Computed values

* amorphous TiO2 with 4.1×10¹⁴ OH/cm², reaction O-H* + HfI4 → O-HfI3* + HI, supercell area 1.46 nm², p_gas = 10 Pa: transition-state theory on r²SCAN+rVV10 (remark: this method missed its lab check on sticking probabilities; one patch of a glass that a learned potential made) activation energy of the reaction from the adsorbed state, from the local Arrhenius slope at 250 °C 0.50 eV, log10 of the first-order pre-exponential factor for reaction of the adsorbed species in s⁻¹ at 250 °C 12.9, log10 of the rate constant from the adsorbed state in s⁻¹ at 250 °C 8.0, base-10 logarithm of the reverse rate coefficient in s⁻¹ at 250 °C 11.0, decadic logarithm of the reaction probability per incident molecule at 250 °C 0.0